First-principles data

formula  system  method  remark  thermodynamic transition level (+3/+2) with respect to the valence band maximum of orthorhombic Hf0.5Zr0.5O2 [eV]
an O vacancy with added H near the interface of orthorhombic Hf0.5Zr0.5O2(100) on amorphous SiO2  5.7 Å into the amorphous SiO2 from interface 1  DFT-r2SCAN  one site in one model; a metastable level in HSE06; the passivant doesn't stay bonded at the defect; includes a wider rearrangement of the stack; its depth differs with its charge; the same calculation in HSE06 missed its lab check  2.64